The band of the Si-H stretch of SiH bonded to three Si (3 modes per cell) at the reacting site before the step Si-H* + Si(nPr)Cl3 → Si-Si(nPr)Cl2* + HCl on Si(100)-(2×1), with one H on each dimer atom (1.2 nm² cell) was studied in rev-vdW-DF2 (remark: not checked against measurements), where its IIR per cell (E ⊥ surface) equals 52 km/mol.
Within rev-vdW-DF2, the band of the wag of CH2 bonded to C and N (mixed with the umbrella of CH3 bonded to C; 3 modes per cell) at the reacting site after the step O-H* + Hf(NEtMe)4 → O-Hf(NEtMe)3* + HNEtMe on amorphous SiO2 with a surface OH density of 4.1 nm⁻² (1.5 nm² cell) (remark: not checked against measurements; one small patch, and a learned potential made the glass; the product may have lower forms) is found to have an IIR per cell (E ⊥ surface) of 10 km/mol.